DFT results

Within DFT (r2SCAN), tungsten tetrachloride (WCl4) in Fdd2 is found to have a formation energy from the elements of -0.9 eV atom⁻¹. As measured, WCl4 (C2/m) has a formation enthalpy of -106 kcal/mol (298 K).

Within DFT (r2SCAN), HfNiAs in Pnma is found to have a formation energy from the elements of -0.8 eV atom⁻¹.

divanadium hydride (V2H) in P3221 was studied in DFT (r2SCAN), where its formation energy from the elements equals -0.2 eV atom⁻¹.

CeOsSi2 in Immm was studied in DFT-PBE, where its formation energy from the elements equals -0.6 eV atom⁻¹.